First-principles data

amorphous SiO2 with 4.1 OH per nm², reaction O-H* + RuO4 → O-RuO3(OH)* at a full inhibitor layer of CF3COOH (bound by CF3COOH + OH* → C2O2F3* + H2O; 3.4 per nm²), less one molecule per cell,, 1.45 nm² cell, gas at 10 Pa by transition-state theory on rev-vdW-DF2//r2SCAN+rVV10 (remark: not checked against measurements; one patch of a glass that a learned potential made; the slab has a lower form; with estimated vibrations) => Arrhenius activation energy of the reaction from the adsorbed state (250 °C) 1.14 eV, log10 of the rate constant of the reaction from the adsorbed state in s⁻¹ (250 °C) 0.2, log10 of the reverse rate constant in s⁻¹ (250 °C) 12.1, log10 of the forward rate per site in s⁻¹, ignoring the reverse reaction (250 °C) -8.4